Within DFT-r2SCAN, Sn2Ge3SiC2 (Pm, #6) is found to have a volumetric mass density of 5.348 g/cm3, a mean distance to the closest neighbouring atom of 2.060 Å, a lattice parameter along the a axis of 6.186 Å, a lattice parameter b of 3.715 Å, a c lattice constant of 6.856 Å and an angle between the a and c axes of the conventional cell of 90.39 degrees. Within DFT-r2SCAN, NaCu4Se4 (P-3m1, #164) is found to have a volumetric mass density of 5.643 g/cm3, a mean distance to the closest neighbouring atom of 2.452 Å, a lattice parameter along the a axis of 3.993 Å, a c lattice constant of 12.64 Å and an average distance from Se to its 4 nearest neighbors of 2.395 Å. Within DFT-HSE06, Ba2Ca2Sn2AsP3 (Cm, #8) is found to have a volumetric mass density of 4.358 g/cm3, a mean distance to the closest neighbouring atom of 2.818 Å, a lattice parameter along the a axis of 17.56 Å, a lattice parameter b of 4.032 Å, a c lattice constant of 8.179 Å and an angle between the a and c axes of the conventional cell of 90.03 degrees. Within DFT-r2SCAN, TiMo3 (Fm-3m) is found to have a volumetric mass density of 8.931 g/cm3, a mean distance to the closest neighbouring atom of 2.727 Å, a lattice parameter along the a axis of 6.297 Å, an average distance from Mo to its 8 nearest neighbors of 2.727 Å and an average distance from Ti to its 8 nearest neighbors of 2.727 Å. Zr3TiCo2Ni2Ge4 (Pm, #6) was studied in DFT-r2SCAN, where its volumetric mass density equals 7.813 g/cm3, its mean distance to the closest neighbouring atom equals 2.487 Å, its lattice parameter along the a axis equals 6.490 Å, its lattice parameter b equals 3.844 Å, its c lattice constant equals 7.218 Å and its angle between the a and c axes of the conventional cell equals 90.24 degrees. Within DFT-r2SCAN, La2Au2Cu3Pt (Cm, #8) is found to have a volumetric mass density of 11.15 g/cm3, a mean distance to the closest neighbouring atom of 2.676 Å, a lattice parameter along the a axis of 10.46 Å, a lattice parameter b of 4.467 Å, a c lattice constant of 6.744 Å and an angle between the a and c axes of the conventional cell of 91.84 degrees. NbPt2S3Te3 (Cm, #8) was studied in r2SCAN+rVV10, where its volumetric mass density equals 7.401 g/cm3, its mean distance to the closest neighbouring atom equals 2.501 Å, its lattice parameter along the a axis equals 18.61 Å, its lattice parameter b equals 3.672 Å, its c lattice constant equals 6.317 Å and its angle between the a and c axes of the conventional cell equals 91.22 degrees. Within DFT-PBEsol, L12 Fe3Ni (Pm-3m) is found to have a volumetric mass density of 8.889 g/cm3, a mean distance to the closest neighbouring atom of 2.463 Å, a lattice parameter along the a axis of 3.483 Å, an average distance from Ni to its 12 nearest neighbors of 2.463 Å and an average distance from Fe to its 12 nearest neighbors of 2.463 Å. Ca4FeMn2C5 (C2/m, #12) was studied in DFT-PBEsol, where its volumetric mass density equals 3.381 g/cm3, its mean distance to the closest neighbouring atom equals 1.901 Å, its lattice parameter along the a axis equals 11.29 Å, its lattice parameter b equals 3.636 Å, its c lattice constant equals 10.02 Å and its angle between the a and c axes of the conventional cell equals 112.8 degrees. Li4Ti4Pt4Al3Ga (I4mm, #107) was studied in DFT-r2SCAN, where its volumetric mass density equals 7.927 g/cm3, its mean distance to the closest neighbouring atom equals 2.635 Å, its lattice parameter along the a axis equals 6.482 Å, its c lattice constant equals 11.47 Å, its average distance from Ga to its 10 nearest neighbors equals 2.743 Å and its average distance from Al to its 10 nearest neighbors equals 2.735 Å. Ga8Te5S3 (Pm) was studied in r2SCAN+D3(BJ), where its volumetric mass density equals 4.937 g/cm3, its mean distance to the closest neighbouring atom equals 2.455 Å, its lattice parameter along the a axis equals 6.692 Å, its lattice parameter b equals 3.904 Å, its c lattice constant equals 16.66 Å and its angle between the a and c axes of the conventional cell equals 93.23 degrees. Cs2LiAgBr2Cl2 (Pmm2, #25) was studied in DFT-HSE06, where its volumetric mass density equals 3.814 g/cm3, its mean distance to the closest neighbouring atom equals 2.825 Å, its lattice parameter along the a axis equals 5.023 Å, its lattice parameter b equals 5.271 Å, its c lattice constant equals 10.05 Å and its mean nearest-neighbor distance d_NN(Br) equals 2.618 Å.